Calculated properties

We ran r²SCAN on neutral antisite aluminum on the rhodium sublattice in RhCu2Al4 (space group #65) (42-atom supercell) and found that its mean outward relaxation of the nearest neighbours around the defect is 0.047 Å and its greatest distance moved by any host atom is 0.135 Å.